compound; symmetry; functional; formation energy [eV per atom]
MgBePN3; Cc, No. 9; r²SCAN; -1.13
CdIn4As4Te; I-4; r2SCAN+rVV10; -0.35
BiSb2S5; C2, No. 5; r2SCAN+rVV10; -0.33
CrSi3; P2_1/m, No. 11; r²SCAN; -0.11
In2SbTe5; P-3m1, No. 164; r2SCAN+rVV10; -0.28
Ge3WN6; P-6m2, No. 187; r²SCAN; -0.22
SrSc2TiS6; P2_12_12_1, No. 19; r2SCAN+rVV10; -2.06
W2RuSi3; P2_1, No. 4; r²SCAN; -0.27
Au2Al3Si5; P2/c, No. 13; r²SCAN; -0.18
Pb7C2; P21/m; r²SCAN; 0.04
Sc2SnTe5; C2/m, No. 12; r2SCAN+rVV10; -0.91
Sn5Te4; C2, No. 5; r2SCAN+rVV10; -0.24
V2P; Pnnm, No. 58; r²SCAN; -0.85
V2MoO6; P2_1/c, No. 14; r2SCAN+U; -2.32
LiMn4Ir2Pt5; P4/mmm, No. 123; r²SCAN; -0.41
HfO(NO3)2; P-1, No. 2; r2SCAN+rVV10; -1.32